HSE06 hybrid DFT predicts that SrCa3Sn4O12 in Pm, monoclinic has a formation energy from the elements of -2.3 eV per atom.

r2SCAN meta-GGA gives BaIn2Al2 in I4/mmm a formation energy from the elements of -0.4 eV per atom.

r2SCAN meta-GGA predicts that TlFe2Cl6 in C2/c, monoclinic has a formation energy from the elements of -1.1 eV per atom.

r2SCAN meta-GGA predicts that LaMg3Ir in P2_1/m, monoclinic has a formation energy from the elements of -0.4 eV per atom.

r2SCAN meta-GGA predicts that Sr2Zn3As2O2 in I4/mmm, tetragonal has a formation energy from the elements of -1.5 eV per atom.

When DyBi (Fm-3m) is measured, the formation enthalpy is -0.976 eV/atom (NaCl type). r2SCAN meta-GGA predicts that DyBi in Fm-3m has a formation energy from the elements of -1.1 eV per atom.

r2SCAN meta-GGA gives SrAuSi3 in I4mm, tetragonal a formation energy from the elements of -0.4 eV per atom.

r2SCAN meta-GGA predicts that SmCoSi in P4/nmm (no spin) has a formation energy from the elements of -0.7 eV per atom.

r²SCAN+rVV10 gives Sb4Se3 in R-3m a formation energy from the elements of -0.2 eV per atom.

r2SCAN meta-GGA predicts that Cs2Zn3S4 in Ibam, orthorhombic has a formation energy from the elements of -1.2 eV per atom.

HSEsol gives Ca3MgSe4 in P4/mmm a formation energy from the elements of -2.0 eV per atom.

r2SCAN meta-GGA gives Zr3Mn4Ge4 in Immm, orthorhombic a formation energy from the elements of -0.6 eV per atom.